Computed values

Formula; System; Method; Remark; Result
two-atom system of uncharged Kr and Nb in free space; head-on impact, CM-frame energies, lowest electronic state obtained; scalar-relativistic PBE0; not checked against measurements; "minimum internuclear distance at a collision energy of 1000 eV 0.636 Å; minimum internuclear distance at a collision energy of 3000 eV 0.4576 Å"
an isolated pair of neutral Li and V atoms; lowest electronic state found, head-on collision, by centre-of-mass energy; scalar-relativistic MP2; "not checked against measurements; less sure, as one determinant describes the pair poorly"; minimum internuclear distance at a collision energy of 1 eV 1.725 Å
an isolated pair of neutral K and Ag atoms; lowest electronic state found, head-on collision, by centre-of-mass energy; scalar-relativistic LDA; not checked against measurements; "minimum internuclear distance at a collision energy of 1000 eV 0.584 Å; minimum internuclear distance at a collision energy of 3000 eV 0.3973 Å"
two-atom system of uncharged B and Cs in free space; head-on impact, CM-frame energies, lowest electronic state obtained; scalar-relativistic LDA; not checked against measurements; minimum internuclear distance at a collision energy of 3000 eV 0.2597 Å
two-atom system of uncharged Fe and Rb in free space; head-on impact, CM-frame energies, lowest electronic state obtained; scalar-relativistic ωB97M-V; not checked against measurements; "minimum internuclear distance at a collision energy of 1 eV 2.160 Å; minimum internuclear distance at a collision energy of 3 eV 1.884 Å; minimum internuclear distance at a collision energy of 10 eV 1.563 Å; minimum internuclear distance at a collision energy of 30 eV 1.296 Å; minimum internuclear distance at a collision energy of 100 eV 1.025 Å; minimum internuclear distance at a collision energy of 300 eV 0.803 Å"
two-atom system of uncharged Te and Ba in free space; head-on impact, CM-frame energies, lowest electronic state obtained; scalar-relativistic Hartree-Fock; not checked against measurements; "minimum internuclear distance at a collision energy of 1 eV 2.386 Å; minimum internuclear distance at a collision energy of 3 eV 2.264 Å; minimum internuclear distance at a collision energy of 10 eV 2.021 Å; minimum internuclear distance at a collision energy of 30 eV 1.710 Å; minimum internuclear distance at a collision energy of 100 eV 1.347 Å; minimum internuclear distance at a collision energy of 300 eV 1.037 Å"
two-atom system of uncharged Fe and Bi in free space; head-on impact, CM-frame energies, lowest electronic state obtained; scalar-relativistic LDA; "not checked against measurements; lacks spin-orbit coupling, which matters here"; "minimum internuclear distance at a collision energy of 1 eV 1.853 Å; minimum internuclear distance at a collision energy of 3 eV 1.775 Å; minimum internuclear distance at a collision energy of 10 eV 1.620 Å; minimum internuclear distance at a collision energy of 30 eV 1.412 Å; minimum internuclear distance at a collision energy of 100 eV 1.147 Å"
two-atom system of uncharged Co and Kr in free space; head-on impact, CM-frame energies, lowest electronic state obtained; scalar-relativistic Hartree-Fock; not checked against measurements; "minimum internuclear distance at a collision energy of 1000 eV 0.578 Å; minimum internuclear distance at a collision energy of 3000 eV 0.4001 Å"